When Mn2FePt [I-4m2] is calculated with r²SCAN, the PDOS(E_F) of manganese 3d orbitals per eV per atom of Mn is 0.38, the PDOS(E_F) of iron 3d orbitals per eV per atom of Fe is 0.63 and the PDOS(E_F) of platinum 5d orbitals per eV per atom of Pt is 0.20.
We ran r²SCAN on hexagonal Ti5Si3N [P63/mcm, #193] and found that its volume-normalized absorption cross section of a small nanosphere in water (400–700 nm) is 13 μm²/μm³ and its volume-normalized absorption cross section of a small nanosphere in water (700–1350 nm) is 4.9 μm²/μm³.